When the neutral Te vacancy (site 2 of 2) in Cd5Se2Te3 in Imm2 (30-site supercell, all Δμ = 0 relative to the elemental phases) is calculated with HSE06, the formation energy E_f is 2.80 eV.
We ran r²SCAN-L on the neutral Pt vacancy in Pt4Ag5 in I4/mmm (27-atom simulation cell, Ag-rich chemical potentials) (remark: doubtful: it includes the strain energy of another functional's geometry) and found that its formation energy E_f is 0.68 eV.